Calculated properties

## BaCo2Si2, thin (101)-oriented layer, slab thickness of about 11 Å, indexed in the ordered cell, Si atoms nearest the surface replaced with Ge
PBEsol+DMFT results
largest lasting moment of a d shell in the paramagnet: 0.403 μB
largest instantaneous moment of a d shell: 1.398 μB
mass enhancement of the quasiparticles: 1.380

## Ag2MnI4 [P-42m], Ga substituting for Mn, 1 in 4
PBEsol+DMFT results
largest lasting moment of a d shell in the paramagnet: 4.852 μB
largest instantaneous moment of a d shell: 4.867 μB

## cubic CrH6K3 [No. 225]
PBEsol+DMFT results
largest lasting moment of a d shell in the paramagnet: 3.305 μB
largest instantaneous moment of a d shell: 3.480 μB

## FePd2Zn, thin (110)-oriented layer, ca. 8 Å thick
PBEsol+DMFT results
largest lasting moment of a d shell in the paramagnet: 2.892 μB
largest instantaneous moment of a d shell: 2.970 μB

## tetragonal Co4NbTi5(110) slab [No. 123], thickness t = 4.2 Å
PBEsol+DMFT results
largest lasting moment of a d shell in the paramagnet: 0.153 μB
largest instantaneous moment of a d shell: 1.810 μB
mass enhancement of the quasiparticles: 1.251

## rhombohedral Co2Fe [No. 160]
PBEsol+DMFT results
largest lasting moment of a d shell in the paramagnet: 2.414 μB
largest instantaneous moment of a d shell: 2.713 μB

## monoclinic CuNi2S6 [No. 12]
PBEsol+DMFT results
largest lasting moment of a d shell in the paramagnet: 0.357 μB
largest instantaneous moment of a d shell: 1.100 μB
mass enhancement of the quasiparticles: 1.611

## cubic CuNiZnZr [No. 216], Pt substituting for Ni (Pt_Ni), site fraction 1/8
PBEsol+DMFT results
largest lasting moment of a d shell in the paramagnet: 0.110 μB
largest instantaneous moment of a d shell: 1.002 μB

## cubic Co5NiS8 [No. 216], Au substituting for Ni (Au_Ni), site fraction 1/4
PBEsol+DMFT results
largest lasting moment of a d shell in the paramagnet: 0.555 μB
largest instantaneous moment of a d shell: 1.589 μB

## trigonal S7SeVW3 [No. 156], neutral S monovacancy (v_S) (site 6 of 7), 36-atom host supercell
PBEsol+DMFT results
largest lasting moment of a d shell in the paramagnet: 0.490 μB
largest instantaneous moment of a d shell: 1.818 μB

## edgarite (FeNb3S6) [No. 182]
PBEsol+DMFT results
remark: doubtful: the result may owe much to the strain of another method's geometry
largest lasting moment of a d shell in the paramagnet: 1.210 μB
largest instantaneous moment of a d shell: 1.915 μB

## orthorhombic NbSi6TaW [No. 42]
PBEsol+DMFT results
largest lasting moment of a d shell in the paramagnet: 0.071 μB
largest instantaneous moment of a d shell: 1.710 μB
mass enhancement of the quasiparticles: 1.023